{"formula": "a-SiO2 with a surface OH coverage of 4.1 per nm²", "case": "tetrakis(ethylmethylamido)hafnium adsorbed on a full inhibitor layer of (dimethylamino)trimethylsilane (bound by SiMe3(NMe2) + H* → SiC3H9* + C2H7N; 2.8 per nm²), less one molecule per cell,, cell footprint 1.45 nm², gas pressure set to 10 Pa", "xc": "transition-state theory on HSE06-D3(BJ)//r2SCAN+rVV10", "remark": "not checked against measurements; one patch of a glass that a learned potential made; the slab has a lower form; with estimated vibrations", "base-10 logarithm of the equilibrium fractional coverage of the intact adsorbate at 250 °C, without reactions": -8.6}